Computed values

Q: What does DFT-PBEsol give for SnZn2GeO6 [R3] (-1.6% biaxial strain in the (0001) plane)?
A: The volume is 10.3 Å³/atom.